First-principles data

HSE06 ΔSCF on r2SCAN+rVV10 geometries run on (101)-oriented α-cristobalite SiO2 with surface concentrations of 2.4 × 10¹⁴ OSi(CH3)3/cm² and 2.4 × 10¹⁴ OH/cm², C atom (in a molecule with no bond to the surface; bonded to 2 C; one of 2 alike) of intact adsorbed 3-hexyne, coverage 0.61 × 10¹⁴ cm⁻² (remark: its lab check passed, but had no case like this; one of several forms of this termination; at best metastable, as a reacted form is lower) finished: C 1s binding energy (referenced to the vacuum level of the adsorbate-free surface, calibrated to one measured line) = 289.53 eV
HSE06 ΔSCF on r2SCAN+rVV10 geometries run on amorphous HfO2 surface with OH at an areal density of 6.7 nm⁻², C atom (in C4H10O3P; bonded to 2 H, C and P) of reacted BuPO3H2 (split into C4H10O3P (on Hf) and H (on O)), coverage 0.42 × 10¹⁴ cm⁻² (remark: its lab check passed, but had no case like this; one small patch, and a learned potential made the glass; other products may be lower) finished: C 1s binding energy (referenced to the vacuum level of the adsorbate-free surface, calibrated to one measured line) = 289.53 eV
RPBE ΔSCF on r2SCAN+rVV10 geometries run on Ru(0001) with 1 ML of H in fcc sites, C atom (bonded to F, and to 3 Ru of the surface) of intact adsorbed CF, coverage 0.99 × 10¹⁴ cm⁻² (remark: its lab check passed, but had no case like this; at best metastable, as a reacted form is lower; a bond of the surface opens) finished: C 1s binding energy (referenced to the Fermi level, calibrated to one measured line) = 285.02 eV
r2SCAN ΔSCF on r2SCAN+rVV10 geometries run on hydroxyl-terminated α-Al2O3(0001) at a bridging OH coverage of 15.3 nm⁻², C atom (in a molecule with no bond to the surface; bonded to H, 2 C and Ru; one of 5 alike) of intact adsorbed (2,4-dimethylpentadienyl)(ethylcyclopentadienyl)ruthenium, coverage 0.73 × 10¹⁴ cm⁻² (remark: its lab check passed, but had no case like this) finished: C 1s binding energy (referenced to the vacuum level of the adsorbate-free surface, calibrated to one measured line) = 289.01 eV
RPBE ΔSCF on r2SCAN+rVV10 geometries run on clean W(110) surface, C atom (bonded to H and 2 C, and to W of the surface; C-C 1.48 to 1.49 Å, C-surface W 2.22 Å) of intact adsorbed Mo(C6H6)2, coverage 0.88 × 10¹⁴ cm⁻² (remark: its lab check passed, but had no case like this; partly dissociated, with a bond stretched by over 18%) finished: C 1s binding energy (referenced to the Fermi level, calibrated to one measured line) = 283.66 eV
PBEsol ΔSCF on r2SCAN+rVV10 geometries run on clean (-111) face of ZrO2 in the monoclinic phase, C atom (bonded to H, O and 2 C) of intact adsorbed AlMe2(OiPr), coverage 0.75 × 10¹⁴ cm⁻² (remark: its lab check passed, but had no case like this) finished: C 1s binding energy (referenced to the vacuum level of the adsorbate-free surface, calibrated to one measured line) = 291.56 eV